Calculated properties

rock salt GaN (#225) by HSE06 => theoretical bandgap energy 1.88 eV [measured: GaN (wurtzite, P63mc): band gap 3.4 eV (at Γ)]